Computed values

compound, symmetry, case, functional, remark, result
alpha-Al₂O₃, R3̄c, "Rh_Al center, net spin 2 μB at charge +2 and 1 μB at charge +1", DD-r2SCAN + one-dimensional multiphonon theory with HSE06 coupling, "from an extrapolated curve; depends on where the coupling is taken; such values missed their lab check badly, and real capture can be far faster", "σp (direct multiphonon, 300 K, q = +1) 3.1e-19 cm²"
gaseous TiCp(NH2)⁻, -, "doublet, anion of: amido(cyclopentadienyl)titanium", ωB97M-V//ωB97X-D3(BJ), a ground state's spin is unsure; spin-contaminated; more diffuse functions might bind the anion more; the ion is at best metastable, relative electronic energy of the quartet state (doublet = 0) 0.09 eV